First-principles data

Within r²SCAN on r²SCAN+rVV10 geometries, a C atom (bonded to 3 H and C; one of 3 alike) of intact adsorbed tBuNH2 on amorphous HfO₂ with a surface OH density of 6.7 nm⁻² (coverage 0.84 × 10¹⁴ cm⁻²) (remark: one small patch, and a learned potential made the glass) is found to have a Bader charge of C (ground state) of -0.02 e, a Bader charge of C (with the core hole, counting its charge) of -1.10 e, an adsorbate's gain of Bader electrons with the core hole (which overstates the charge transfer) of 0.09 and a range of the initial-state C 1s shifts over the like atoms (highest less lowest) of 0.30 eV.
Within r²SCAN on r²SCAN+rVV10 geometries, a C atom (in a molecule with no bond to the surface; bonded to 3 H and N; one of 4 alike) of intact adsorbed W(NtBu)2(NMe2)2 on hydroxylated α-Al2O3(0001), with 15.3 bridging OH per nm² (coverage 0.73 per nm²) is found to have a Bader charge of C (ground state) of 0.32 e, a Bader charge of C (with the core hole, counting its charge) of -0.75 e, an adsorbate's gain of Bader electrons with the core hole (which overstates the charge transfer) of 0.06 and a range of the initial-state C 1s shifts over the like atoms (highest less lowest) of 0.22 eV.
A C atom (in C12H33HfN4, which has no bond to the surface; bonded to 3 H and C; one of 4 alike) of reacted Hf(NEtMe)4 (turned into C12H33HfN4 (with H from the slab, with no bond to the surface)) on Ru(0001) fully covered with fcc-site H (coverage 0.63 × 10¹⁴ cm⁻²) was studied in r²SCAN on r²SCAN+rVV10 geometries (remark: other products may be lower; the hole is probably overscreened in this small cell), where its Bader charge of C (with the core hole, counting its charge) equals -1.12 e and its adsorbate's gain of Bader electrons with the core hole (which overstates the charge transfer) equals 0.25.
Be on Si's site next to S on C's site in 4H-SiC (space group P63mc) (4H polytype, charge 0, on the C site with 4 Si at 1.89 Å and the Si site with 4 C at 1.89 to 1.90 Å) was studied in r²SCAN, where its Bader charge of C (mean over 3 atoms 2.3 Å from the defect's centre) equals -2.75 e, its Bader charge of Si (mean over 2 atoms 2.7 Å from the defect's centre) equals 2.71 e, its Bader charge of Si (one atom 2.8 Å from the defect's centre) equals 2.73 e, its Bader charge of Si (mean over 4 atoms 3.1 Å from the defect's centre) equals 2.74 e, its Bader charge of Si (mean over 2 atoms 3.5 Å from the defect's centre) equals 2.74 e and its Bader charge of Si (mean over 2 atoms 3.7 Å from the defect's centre) equals 2.73 e.
A C atom (in C6H17N3Zr; bonded to 3 H and N; one of 5 alike) of the adsorbed product of the step O-Zr(NMe2)3* + H → O-Zr(NMe2)2(NMeCH2)* + H2 (earlier: Zr(NMe2)4 binds at O-H and loses NMe2 as HNMe2) on (101) face of alpha-cristobalite SiO₂ carrying 4.9 hydroxyls per square nanometre as single silanols (coverage 0.61 × 10¹⁴ cm⁻²) was studied in r²SCAN on r²SCAN+rVV10 geometries (remark: the product may have lower forms), where its Bader charge of C (ground state) equals 0.33 e, its Bader charge of C (with the core hole, counting its charge) equals -0.79 e, its adsorbate's gain of Bader electrons with the core hole (which overstates the charge transfer) equals 0.07 and its range of the initial-state C 1s shifts over the like atoms (highest less lowest) equals 0.34 eV.
Within r²SCAN on r²SCAN+rVV10 geometries, a C atom (in C7H12NZr; bonded to 3 H and N; one of 2 alike) of the adsorbed product of the step O-Zr(C5H5)(NMe2)2* → O-ZrH(C5H5)(NMe2)* + MeN=CH2 (earlier: ZrCp(NMe2)3 binds at O-H and loses NMe2 as HNMe2) on ZrO₂(1̄11) (monoclinic, hydroxylated, bridging OH at 4.5 nm⁻²) (coverage 0.75 × 10¹⁴ cm⁻²) (remark: the product may have lower forms) is found to have a Bader charge of C (ground state) of 0.35 e, a Bader charge of C (with the core hole, counting its charge) of -0.76 e and an adsorbate's gain of Bader electrons with the core hole (which overstates the charge transfer) of 0.15.